tetragonal lithium zinc antimonide [P4/nmm] by DFT (r2SCAN) => net magnetization 0.0 Bohr magnetons per atom
fluorite-type niobium dihydride [Fm3̄m] by DFT (r2SCAN) => net magnetization 0.0 Bohr magnetons per atom
marcasite-type osmium diphosphide [Pnnm] by DFT (r2SCAN) => net magnetization 0.0 Bohr magnetons per atom
KLuSe2 [R-3m] by r2SCAN+rVV10 => net magnetization 0.0 Bohr magnetons per atom
Sr2SbH2 [I4/mmm] by DFT (PBEsol) => net magnetization 0.0 Bohr magnetons per atom
rhombohedral Br1 Ca2 Sb1 [R3̄m] by r2SCAN+rVV10 => net magnetization 0.0 Bohr magnetons per atom
rhombohedral NaTaN₂ (sodium tantalum nitride) [R3̄m] by r2SCAN+rVV10 => net magnetization 0.0 Bohr magnetons per atom